When Rh3Te4 (C2/m) is calculated with GGA-PBEsol, the mean distance from Rh to its 7 nearest neighbours is 2.705 Å.